{"compound": "In1 Sb3 Se1 Te5", "space_group": "R3m", "system": "neutral Te vacancy defect (VTe) (site 4 of 5), cell size N_atoms = 40", "method": "rVV10", "density of states within about 0.4 eV of the Fermi level [states/eV per atom]": 0.271}
{"compound": "MgTiNi4", "space_group": "F-43m", "system": "Co substituting for Ni, 1 in 16", "method": "PBEsol", "density of states within about 0.4 eV of the Fermi level [states/eV per atom]": 0.861}
{"compound": "Ga4 Mn1", "space_group": "R-3m", "system": "Ti-on-Ga substitution (TiGa), 1/24 substitution", "method": "PBEsol", "density of states within about 0.4 eV of the Fermi level [states/eV per atom]": 0.463, "spin polarisation near the Fermi level [%]": -0.74, "net spin moment of the cell [μB]": 0.181, "largest spin moment on one atom [μB]": 0.888}
{"compound": "Co7 Ge6 Ti4", "space_group": "Im-3m", "system": "Au-on-Co substitution (AuCo) (4-fold site), 1/14 substitution", "method": "r²SCAN", "density of states within about 0.4 eV of the Fermi level [states/eV per atom]": 0.829}